Computed values

According to r2SCAN, fluorite-type uranium dinitride has a relative total energy ΔE of the rutile structure of 168 meV/atom.